Calculated properties

When Sr2SiTe2Se2 (P21/m) is calculated with r2SCAN+rVV10, the mean force-constant self-term for Sr is 53 N/m, the mean force-constant self-term for Si is 221 N/m, the mean force-constant self-term for Te is 80 N/m and the mean force-constant self-term for Se is 117 N/m.
We ran r2SCAN+U on monoclinic strontium cobalt tungstate and found that its mean force-constant self-term for Sr is 103 N/m, its mean force-constant self-term for Co is 170 N/m, its mean force-constant self-term for W is 628 N/m and its mean force-constant self-term for O is 201 N/m.
When CaPdSi (P21/c) is calculated with DFT (r2SCAN), the mean force-constant self-term for Ca is 77 N/m, the mean force-constant self-term for Pd is 112 N/m and the mean force-constant self-term for Si is 124 N/m.
We ran r2SCAN+rVV10 on Na2AuSb (Cmcm) and found that its mean force-constant self-term for Na is 27 N/m, its mean force-constant self-term for Au is 82 N/m and its mean force-constant self-term for Sb is 105 N/m.
We ran r2SCAN+rVV10 on BiAl2Se4 (P4/nnc) and found that its mean force-constant self-term for Bi is 87 N/m, its mean force-constant self-term for Al is 172 N/m and its mean force-constant self-term for Se is 125 N/m.
When CoMnV4O12 (P1) is calculated with r2SCAN+U, the mean force-constant self-term for Co is 143 N/m, the mean force-constant self-term for Mn is 137 N/m, the mean force-constant self-term for V is 748 N/m and the mean force-constant self-term for O is 247 N/m.
We ran r2SCAN+U on Ba5Ho8Mn4O21 (I4/m) and found that its mean force-constant self-term for Ba is 97 N/m, its mean force-constant self-term for Ho is 245 N/m, its mean force-constant self-term for Mn is 199 N/m and its mean force-constant self-term for O is 142 N/m.
We ran DFT (r2SCAN) on CdGeN2 (cadmium germanium nitride) (I-42d) and found that its mean force-constant self-term for Cd is 138 N/m, its mean force-constant self-term for Ge is 423 N/m and its mean force-constant self-term for N is 286 N/m.
When SrTeO3 (strontium tellurite) (P21/c) is calculated with DFT (r2SCAN), the mean force-constant self-term for Sr is 105 N/m, the mean force-constant self-term for Te is 539 N/m and the mean force-constant self-term for O is 194 N/m.
When K2NiVS4 (Fddd) is calculated with r2SCAN+rVV10, the mean force-constant self-term for K is 25 N/m, the mean force-constant self-term for Ni is 142 N/m, the mean force-constant self-term for V is 356 N/m and the mean force-constant self-term for S is 137 N/m.
When CaS2O7 (calcium pyrosulfate) (P-1) is calculated with DFT (r2SCAN), the mean force-constant self-term for Ca is 138 N/m, the mean force-constant self-term for S is 1277 N/m and the mean force-constant self-term for O is 394 N/m.
When Sr3Al2TiO9 (P-3m1) is calculated with DFT (r2SCAN), the mean force-constant self-term for Sr is 98 N/m, the mean force-constant self-term for Al is 228 N/m, the mean force-constant self-term for Ti is 163 N/m and the mean force-constant self-term for O is 167 N/m.